First-principles data

| formula | symmetry | case | theory | remark | formation energy [eV] |
|---|---|---|---|---|---|
| NbZrCN | Pmm2 | neutral vacant Nb site (next to 4 C and 2 N), 32-atom cell, from the pure elements | optB88-vdW | doubtful: it includes the strain energy of another functional's geometry | 4.06 |